Calculated properties

formula & symmetry & case & method & remark & calculated energy band gap [eV] \\
\hline
Cd4SnS5 & I4/mmm & (001) surface, 13.6 Å film & HSE & - & 0.00 \\
Sc6RuCo & I4/mmm & - & HSE & - & 0.00 \\
Rh2Sn3Pb & Fmm2 & - & LAK & - & 0.00 \\
Eu2 O2 S1 & P-3m1, No. 164 & - & GGA-PBEsol & - & 0.00 \\
Al2 O1 Y4 & I4/mmm, No. 139 & (100) face, 9.1-Å-thick slab & GGA-PBEsol & - & 0.00 \\
ordered Cd0.4Zn0.6S0.6Se0.4 & Imm2, No. 44 & - & HSE & - & 2.13 \\
BaAgNiF6 & C2 & - & DFT-LDA & - & 0.23 \\
ScZr2Ni2 & P4/mbm & (100) surface, 3.6 Å film & HSE & - & 0.00 \\
ordered In0.4Ga0.6As0.2Sb0.8 & Imm2, No. 44 & - & HSE & - & 0.31 \\
ordered InP0.2As0.8 & I4/mmm, No. 139 & (100) face, 4.0-Å-thick slab & r²SCAN & - & 0.00 \\
Ca2Pd & P-62m & (10-10) surface, 6.8 Å film & HSE & doubtful: the gap is so narrow that the bands may be crossed or inverted & 0.06 \\
CsCaSbBr6 & P312 & (11-20) surface, 14.7 Å film & HISS & - & 4.09 \\
LaCuNiGe2 & P4/nmm & (100) surface, 4.2 Å film & r²SCAN+rVV10 & - & 0.00 \\
In1 Sb1 Te4 & C2/m, No. 12 & (010) face, 8.6-Å-thick slab & GGA-PBEsol & - & 0.00 \\
Pb1 S1 Se1 Sn1 & R-3m, No. 166 & (10-10) face, 3.6-Å-thick slab & HSE & - & 1.29 \\
Mo3 W4 & C2/m, No. 12 & - & r²SCAN+SOC & - & 0.00 \\
Au1 Mn1 O3 & P2_1/m, No. 11 & (100) face, 4.4-Å-thick slab & HSE & not the ground state & 2.95 \\
Fe1 Nb2 & I4/mmm, No. 139 & (100) face, 7.8-Å-thick slab & r²SCAN & - & 0.00 \\
Al1 In4 N3 P2 & R3m, No. 160 & - & GGA-PBEsol & - & 0.00 \\
As7 Bi1 Se12 & Pm, No. 6 & - & HSE & - & 1.17 \\
Cs1 O1 & Cmce, No. 64 & (110) face, 13.3-Å-thick slab & HSE12s & - & 2.04 \\
ZrVSnSe6 & Cm & - & N12 & - & 0.00 \\
zinc blende ZnPo & - & (110) face, 15.5-Å-thick slab & HISS & - & 1.41 \\
Fe1 Ni4 Pd1 & C2/m, No. 12 & (110) face, 6.4-Å-thick slab & r²SCAN & - & 0.00 \\